DFT results

Calculations on a (100)-oriented cubic nickel diphosphide surface (space group No. 205) (P-terminated, with Ni beneath) with r2SCAN yield a mean in-plane tensile surface stress of -2.8 N/m.
With r2SCAN, we obtain for a (10-10)-oriented Rh3Sc3GeAs2 surface (space group No. 189) (Sc-terminated, with As beneath) a mean in-plane tensile surface stress of 3.0 N/m.
Calculations on a (101)-oriented Pd2LuSi2 surface (space group No. 139) (terminated by a half-occupied layer of Lu, with Pd beneath) with r2SCAN yield a mean in-plane tensile surface stress of 0.6 N/m.
Calculations on a (110)-oriented Be5Co surface (space group No. 216) (terminated by a half-occupied layer of Be, with CoBe3 beneath) with r2SCAN yield a mean in-plane tensile surface stress of 0.8 N/m.
With r2SCAN+rVV10, we obtain for a (0001)-oriented NiAs-type scandium monotelluride surface (terminated by a half-occupied layer of Te, with Sc beneath) a mean in-plane tensile surface stress of 1.3 N/m.
With r2SCAN, we obtain for a (001)-oriented Ru2SrAs2 surface (space group No. 139) (terminated by a half-occupied layer of Sr, with As beneath) a mean in-plane tensile surface stress of 1.0 N/m.
With r2SCAN, we obtain for a (110)-oriented SnCu3 surface (space group No. 221) (terminated by a half-occupied layer of CuSn, with 2 Cu beneath) a mean in-plane tensile surface stress of 1.8 N/m.
With r2SCAN, we obtain for a (10-11)-oriented AlPt2Sr surface (space group No. 166) (terminated by a half-occupied layer of Sr, with Pt beneath) a mean in-plane tensile surface stress of 1.9 N/m.
With r2SCAN+rVV10, we obtain for the (100) surface of La6P2Se3S (space group C2/m) (ending in La2PSe over La2SeS) a mean in-plane tensile surface stress of 1.2 N/m.
With r2SCAN, we obtain for a (100)-oriented AuMgCa4 surface (space group No. 216) (terminated by a half-occupied layer of Ca, with Ca beneath) a mean in-plane tensile surface stress of 0.5 N/m.
Calculations on the (103) surface of Ca3PdAg2 (space group P4/mmm) (ending in Ca3PdAg2 over Ca3PdAg2) with r2SCAN yield a mean in-plane tensile surface stress of 0.5 N/m.
Calculations on a (110)-oriented Ni12P5 surface (space group No. 87) (Ni-terminated, with P beneath) with r2SCAN yield a mean in-plane tensile surface stress of 3.4 N/m.
With r2SCAN, we obtain for a (10-10)-oriented Nb3CoS6 surface (space group No. 182) (terminated by a half-occupied layer of Nb2S4, with CoNb2S4 beneath) a mean in-plane tensile surface stress of 0.0 N/m.
Calculations on the (100) surface of BaSrCuO3 (space group C2/m) (ending in BaSrO2 over Cu2O2) with r2SCAN yield a mean in-plane tensile surface stress of 2.1 N/m.
Calculations on the (001) surface of Ba2P2O7 (space group Pnma) (ending in Ba over 2 O) with r2SCAN yield a mean in-plane tensile surface stress of 0.5 N/m.
Calculations on a (001)-oriented LaSiP3 surface (space group No. 14) (P-terminated, with Si beneath) with r2SCAN yield a mean in-plane tensile surface stress of 0.4 N/m.